NaNi2Ge2 (I-42m), (213) surface by RPBE => adsorption energy of H by RPBE -0.55 eV, adsorption energy of OH by RPBE -0.86 eV, adsorption energy of H less that of OH by RPBE 0.31 eV
Zr$_{6}$CsTe$_{2}$ (I4/mmm, tetragonal) by r2SCAN+rVV10 => mean surface energy of the equilibrium shape 0.63 J/m², share of the equilibrium shape on its main form of face 64 %, flatness of the equilibrium shape 3.49, elongation of the equilibrium shape 1, sphericity of the equilibrium shape 0.71, formation energy of a 5 nm particle -0.360 eV per atom
CaCu2Ga2 (I4/mmm) by r2SCAN => volume 18 Å³/atom
LaYB$_{2}$O$_{6}$ (Pmc2$_{1}$, orthorhombic) by r2SCAN => volume 12 Å³/atom
Cd$_{4}$Hg$_{6}$GdLiTe$_{4}$Se$_{8}$ (P1, triclinic), (110) slab by r2SCAN+rVV10 => surface energy 0.3 J/m2
CsSi (I41/acd) by G0W0 from r2SCAN => calculated band gap by G0W0 2.09 eV
Y$_{30}$CsN$_{30}$ (Fmmm, orthorhombic) by PBEsol => net moment 0.0 μB/atom
TiTaN (P21/m), dilute Cu solute by r2SCAN => heat of solution of Cu 2.27 eV, heat of solution of Cu at saturation 2.44 eV, change of volume by one atom of Cu -0.1 Å³, excess of the heat at saturation over that from the element 0.17 eV
RuScBa$_{3}$AsO$_{4}$ (P4/nmm, tetragonal), (001) slab by r2SCAN+rVV10 => work function 1.5 eV
Zn$_{4}$Sb$_{2}$Te$_{3}$ (P222$_{1}$, orthorhombic), (101) slab by r2SCAN+rVV10 (remark: may be polar) => surface energy 0.5 J/m2
In$_{10}$Cd$_{4}$CuAg$_{5}$Li$_{4}$S$_{24}$ (P-4, tetragonal) by r2SCAN+rVV10 => density 4.42 g/cm³, energy above competing phases 8 meV/atom, cohesive energy 3.54 eV/atom
Lu3Au3Sb4 (I-43d) by r2SCAN => volume 23 Å³/atom
Rb3Ga13As10 (Pm-3) by r2SCAN => net moment 0.0 μB/atom
Zr$_{10}$Cu$_{4}$Lu$_{5}$N$_{20}$ (C2/m, monoclinic) by r2SCAN => density 7.29 g/cm³, energy above competing phases 66 meV/atom, cohesive energy 6.41 eV/atom, states at Fermi level 0.28 per eV per atom
copper metavanadate (Pbcn, orthorhombic) by HSE06 => calculated least direct gap 3.72 eV
TiGeO$_{4}$ (P2/c, monoclinic) by r2SCAN => volume 10 Å³/atom